DFT results

We ran DFT-r2SCAN on Mn3Ni4Zn (R-3m, no. 166) and found that its field gradient Vzz (Zn) is 0.63 ×10²¹ V/m², its field gradient's asymmetry (Zn) is 0.00, its quadrupole coupling size (Zn) is 1.86 MHz and its highest NQR line (Zn) is 0.558 MHz.

We ran DFT-r2SCAN on Hf6O (P-31m, no. 162) and found that its states at the Fermi level is 0.43 per eV per atom.

We ran DFT-r2SCAN on Ni6PdSc12 (Im-3, no. 204) and found that its site moments (Sc) is 0.10 μB and its site moments (Ni) is 0.04 μB.

When C8H14N2O9 (P2_1, no. 4) is calculated with r2SCAN+rVV10, the electron density of states mass is 6.7 m_e, the effective density of conduction states at 300 K is 4.4e+20 per cm³, the distance to the next conduction band is 0.00 eV, the hole mass is 4.1 m_e, the hole density of states mass is 4.3 m_e and the effective density of valence states at 300 K is 2.2e+20 per cm³.

We ran DFT-r2SCAN on Ni5Se8 (F-43m) and found that its unscreened plasma energy of free electrons is 2.93 eV, its lowest plasmon is 5.26 eV, its plasmonic quality −ε1/ε2 at 633 nm is 0.19, its sunlight absorbed by an opaque piece is 43 %, its daylight through a 10 nm film is 30 % and its mean interband ε2 from 800 to 2500 nm is 37.

When CuO5Ti2 (C2/c, no. 15) is calculated with r2SCAN+U, the quadrupole coupling size (Ti) is 13.8 MHz and the highest NQR line (Ti) is 2.95 MHz.

We ran DFT-r2SCAN on Pt2AgAu (P4mm) and found that its plasma frequency is 5.92 eV, its rms Fermi velocity is 5.19 ×10⁵ m/s, its resistivity times mean free path is 8.76 ×10⁻¹⁶ Ω m², its lowest plasma frequency is 4.32 eV, its highest plasma frequency is 6.57 eV and its resistivity times mean free path along best axis is 7.19 ×10⁻¹⁶ Ω m².

We ran r2SCAN+rVV10 on Tl3Bi2ScTe6 (C2/m) and found that its mean Bader charge (Tl) is 0.46 e, its mean Bader charge (Bi) is 0.84 e, its mean Bader charge (Sc) is 1.70 e and its mean Bader charge (Te) is -0.79 e.

We ran DFT-r2SCAN on GePtV2 (P4/mmm, no. 123) and found that its electrons per atom (filled shells, Ge 4p) is 3.1 and its band centre from the Fermi level (filled shells, Ge 4p) is -4.31 eV.

When Ge4HfY (Amm2, no. 38) is calculated with DFT-r2SCAN, the elastic constant (C11) is 203 GPa, the elastic constant (C12) is 64.2 GPa, the elastic constant (C13) is 59.9 GPa, the elastic constant (C22) is 174 GPa, the elastic constant (C23) is 65.5 GPa and the elastic constant (C33) is 133 GPa.

We ran DFT-r2SCAN on AlCo3 (Fm-3m, no. 225) and found that its mean Bader charge (Co) is -0.64 e and its mean Bader charge (Al) is 1.93 e.

We ran DFT-r2SCAN on Ca2O5Se2Ti2 (C2/m, no. 12) and found that its mean electron effective mass is 0.47 m_e.

When Mo6SrTe8 (R-3, no. 148) is calculated with r2SCAN+rVV10, the electrons per atom (filled shells, Mo 4d) is 5.3, the band centre from the Fermi level (filled shells, Mo 4d) is -2.47 eV, the electrons per atom (filled shells, Te 5s) is 1.8, the band centre from the Fermi level (filled shells, Te 5s) is -11.56 eV, the electrons per atom (filled shells, Te 5p) is 4.4 and the band centre from the Fermi level (filled shells, Te 5p) is -3.16 eV.

We ran r2SCAN+U shifted to the HSE06 gap on Ac2NiMnO6 (C2/m) and found that its refractive index at 589 nm (nearly perpendicular to the bc plane) is 2.51, its refractive index at 589 nm (along b) is 2.51 and its refractive index at 589 nm (at 3° from c) is 2.52.

When C14H14Cl2N4O4 (P2_1/c, no. 14) is calculated with r2SCAN+rVV10, the electron density of states mass is 9.1 m_e, the effective density of conduction states at 300 K is 6.9e+20 per cm³, the distance to the next conduction band is 0.00 eV, the hole mass is 13 m_e, the hole density of states mass is 13 m_e and the effective density of valence states at 300 K is 1.2e+21 per cm³.

When CoGeHPa (P-6m2, no. 187) is calculated with DFT-r2SCAN, the interband ε2 (3 eV) is 14 and the interband ε2 (5 eV) is 11.